Calculated properties

crystal & case & functional & remark & harmonic wavenumber [cm-1] & harmonic wavenumber with D in place of H [cm-1] \\
\hline
otherwise hydrogen-covered silicon (110) face & band of the bend of SiH bonded to three Si (the higher in wavenumber of 2 such; one mode per cell) at the reacting site after the step Si2H5* → SiH* + SiH4(g) (at two bonded surface atoms (Si-Si2H5 and Si-H)), in-plane cell area of 1.3 nm² & r²SCAN+rVV10 & the product may have lower forms & 650 & 476 \\